Calculations on RuNb2(10-10) (P-3m1, no. 164) (15.6 Å slab) with r2SCAN meta-GGA yield a mean distance to the nearest neighbour of 2.670 Å, a distance between the film's outermost nuclei of 14.21 Å and a shortest distance between two atoms of 2.498 Å.
With DFT (PBEsol), we obtain for a (10-10) film of Sc2MgB6 (~14 Å thick ({11-20} of the parent hexagonal lattice), outermost Sc replaced by Zr) a mean distance to the nearest neighbour of 1.983 Å, a height between the outermost atoms of 12.59 Å and a distance from a replaced site to the nearest atom of the rest of the film of 2.536 Å.
With r2SCAN meta-GGA, we obtain for the (010) surface of Mg2Ga2Al3 (C2/m) (10.1 Å film) a mean distance to the nearest neighbour of 2.651 Å, a distance between the film's outermost nuclei of 8.453 Å and a shortest distance between two atoms of 2.515 Å.
With DFT (PBEsol), we obtain for NiCoFe3Mn(110) (P4mm, no. 99) (3.5 Å slab) a mean distance to the nearest neighbour of 2.388 Å, a distance between the film's outermost nuclei of 1.993 Å and a shortest distance between two atoms of 2.322 Å.
Calculations on ordered GeSe0.25Te0.75(110) (P2/c, no. 13) (10.4 Å slab) with r2SCAN meta-GGA (remark: doubtful: the cells may differ in a second way, such as a distortion that only some of them made, so their differences needn't come from the stated change) yield a mean distance to the nearest neighbour of 2.669 Å.
Calculations on Al5NiPtBa(100) (Imm2, no. 44) (4.1 Å slab) with r2SCAN meta-GGA yield a mean distance to the nearest neighbour of 2.465 Å, a distance between the film's outermost nuclei of 3.238 Å and a shortest distance between two atoms of 2.316 Å.
Calculations on the (11-20) surface of Nb4AlC2P (P-6m2) (4.8 Å film) with r2SCAN meta-GGA yield a mean distance to the nearest neighbour of 2.234 Å, a distance between the film's outermost nuclei of 3.856 Å and a shortest distance between two atoms of 2.068 Å.
Calculations on Zn2MgS2Se(100) (Imm2, no. 44) (5.8 Å slab) with HSE06 hybrid DFT yield a mean distance to the nearest neighbour of 2.346 Å, a distance between the film's outermost nuclei of 4.371 Å and a shortest distance between two atoms of 2.287 Å.
With r2SCAN meta-GGA, we obtain for Ti5O2(001) (C2/c, no. 15) (5.4 Å slab) a mean distance to the nearest neighbour of 2.009 Å, a distance between the film's outermost nuclei of 3.499 Å and a shortest distance between two atoms of 1.925 Å.
With r2SCAN meta-GGA, we obtain for Al6Cu2CoRu(11-20) (P3m1, no. 156) (4.1 Å slab) a mean distance to the nearest neighbour of 2.410 Å, a distance between the film's outermost nuclei of 2.296 Å and a shortest distance between two atoms of 2.327 Å.
With r2SCAN meta-GGA, we obtain for the (010) surface of Sr2AgAl (P21/m) (9.3 Å film) a mean distance to the nearest neighbour of 2.953 Å, a distance between the film's outermost nuclei of 7.130 Å and a shortest distance between two atoms of 2.543 Å.
With r2SCAN meta-GGA, we obtain for the (110) surface of Nb3W4Mo (P4mm) (6.7 Å film) a mean distance to the nearest neighbour of 2.713 Å, a distance between the film's outermost nuclei of 4.654 Å and a shortest distance between two atoms of 2.646 Å.
With r2SCAN meta-GGA, we obtain for InPt2La2(100) (P4/mbm, no. 127) (7.8 Å slab) a mean distance to the nearest neighbour of 2.909 Å, a distance between the film's outermost nuclei of 6.520 Å and a shortest distance between two atoms of 2.887 Å.
With r2SCAN meta-GGA, we obtain for In4CuPd(100) (I422, no. 97) (9.9 Å slab) a mean distance to the nearest neighbour of 2.714 Å, a distance between the film's outermost nuclei of 8.533 Å and a shortest distance between two atoms of 2.702 Å.
Calculations on CoRuMgSi(110) (F-43m, no. 216) (12.3 Å slab) with r2SCAN meta-GGA yield a mean distance to the nearest neighbour of 2.454 Å, a distance between the film's outermost nuclei of 11.31 Å and a shortest distance between two atoms of 2.375 Å.
With r2SCAN meta-GGA, we obtain for HfTe4(110) (P4/mcc, no. 124) (9.2 Å slab) a mean distance to the nearest neighbour of 2.807 Å, a distance between the film's outermost nuclei of 8.736 Å and a shortest distance between two atoms of 2.740 Å.
Calculations on Sc5PSe4(100) (I4/m, no. 87) (17.0 Å slab) with r2SCAN meta-GGA yield a mean distance to the nearest neighbour of 2.600 Å, a distance between the film's outermost nuclei of 16.66 Å and a shortest distance between two atoms of 2.525 Å.
Calculations on Ni3Pt(100) (I4/mmm, no. 139) (5.4 Å slab) with r2SCAN meta-GGA yield a mean distance to the nearest neighbour of 2.499 Å, a distance between the film's outermost nuclei of 3.585 Å and a shortest distance between two atoms of 2.467 Å.
With r2SCAN meta-GGA, we obtain for Cd2Sr3P4(010) (C2/m, no. 12) (8.6 Å slab) a mean distance to the nearest neighbour of 2.601 Å, a distance between the film's outermost nuclei of 6.948 Å and a shortest distance between two atoms of 2.175 Å.
Calculations on Cu2Au13(110) (P-1, no. 2) (7.9 Å slab) with r2SCAN meta-GGA yield a mean distance to the nearest neighbour of 2.702 Å, a distance between the film's outermost nuclei of 6.878 Å and a shortest distance between two atoms of 2.616 Å.
With r2SCAN meta-GGA, we obtain for ruthenium diboride(100) (Pmmn, no. 59) (7.1 Å slab) a mean distance to the nearest neighbour of 1.883 Å, a distance between the film's outermost nuclei of 5.582 Å and a shortest distance between two atoms of 1.713 Å.
Calculations on the (100) surface of Pb2CdS3 (Imm2) (10.6 Å film) with r2SCAN meta-GGA yield a mean distance to the nearest neighbour of 2.658 Å, a distance between the film's outermost nuclei of 8.273 Å and a shortest distance between two atoms of 2.466 Å.
Calculations on Ga4Cu4Sr(101) (I4/m, no. 87) (7.9 Å slab) with r2SCAN meta-GGA yield a mean distance to the nearest neighbour of 2.465 Å, a distance between the film's outermost nuclei of 6.870 Å and a shortest distance between two atoms of 2.361 Å.
Calculations on a sheet of Y2GeCl2 (R-3m) (2 layers) with HSE06+D3 yield a mean distance to the nearest neighbour of 2.821 Å, a height between the outermost atoms of 15.75 Å and a mean spacing of the layers of 9.418 Å.